{"compound": "Ge2S5SbSc", "space_group": "P3m1, No. 156", "method": "PBE0", "calculated electronic band gap [eV]": 1.79}
{"compound": "O3Pb2SSr2", "space_group": "Fmm2, No. 42", "system": "(001) biaxial strain, ε = -1.6%", "method": "rev-vdW-DF2", "maximum first-shell bond length around sulfur [angstrom]": 2.884, "lattice strain Δd/d_0 of the (001) planes [%]": 2.851}
{"compound": "CTe2Zr2", "space_group": "I4/mmm, No. 139", "method": "PET-OMat-S (machine-learned potential)", "remark": "doubtful: it includes the strain energy of another functional's geometry", "formation energy per atom [eV per atom]": -0.56}
{"compound": "MgZnAsCl", "space_group": "P3m1", "method": "LAK", "calculated electronic band gap [eV]": 0.00}
{"compound": "Ni4Pt", "space_group": "R-3m, No. 166", "system": "(0001) biaxial strain, ε = +1%", "method": "rVV10", "density of states N(E) averaged over approximately E_F ± 0.2 eV [states/eV per atom]": 1.625, "electron spin polarization in an energy window around E_F [%]": -76.85, "max. atomic spin moment m_s [μB]": 0.750}
{"compound": "GeSi7C8", "space_group": "P3m1", "system": "-1% uniaxial strain along [0001]", "method": "PBEsol", "V/N [Å^3/atom]": 10.5}
{"compound": "ordered Si0.25Ge0.75", "space_group": "P3m1, No. 156", "method": "r2SCAN", "V/N [Å^3/atom]": 22.0}
{"compound": "Al4SSeTe2", "space_group": "P3m1, No. 156", "system": "lattice fixed to that of Ga4Te2SeS", "method": "HSE06@PBE", "calculated electronic band gap [eV]": 1.30}
{"compound": "In3Te4", "space_group": "R-3m, No. 166", "system": "(0001) biaxial strain, ε = +1.6%", "method": "PBE+D3(BJ)", "calculated electronic band gap [eV]": 0.00}
{"compound": "Ge7C", "space_group": "P3m1", "method": "SevenNet-0 (machine-learned potential)", "remark": "doubtful: it relaxed to a cell whose proportions differ from the given one's by over 8%", "lowest zone-center optical phonon frequency (negative if imaginary) [1/cm]": 38.11}
{"compound": "HfSSe", "space_group": "P2/m, No. 10", "system": "(100) biaxial strain, ε = +2.25%", "method": "PET-OMat-S+D3(BJ) (machine-learned potential)", "elastic strain energy [meV/atom]": 10.64, "mean in-plane stress σ_∥ (positive = tensile) [GPa]": 3.178}
{"compound": "NaO3P", "space_group": "R-3c, No. 167", "method": "MACE-MPA-0+D3(BJ) (machine-learned potential)", "Voigt–Reuss–Hill shear modulus [GPa]": 108.9, "Hill-averaged Young's modulus [GPa]": 284.0, "Poisson's ratio (Hill)": 0.304, "polycrystalline P-wave velocity [km/s]": 9.663, "v_t (polycrystal) [km/s]": 5.126, "Debye temperature from elastic wave velocities [K]": 846.7}
{"compound": "HfO4Si", "space_group": "F-43m, No. 216", "method": "PBEsol", "remark": "doubtful", "lowest zone-center optical phonon frequency (negative if imaginary) [1/cm]": 54.30}
{"compound": "FePt4Co3", "space_group": "P-4m2", "system": "-0.75% biaxial strain in the (001) plane", "method": "EAM (force field)", "elastic strain energy [meV/atom]": 0.724, "mean in-plane stress σ_∥ (positive = tensile) [GPa]": -1.220}
{"compound": "Y2TaNbO8", "space_group": "P2", "method": "LAK", "directional harmonic mean hole mass ⟨1/m_h*⟩⁻¹ [mₑ]": 1.853}
{"compound": "HfZr3Se8", "space_group": "Pmmm", "method": "HSE06", "calculated electronic band gap [eV]": 0.00}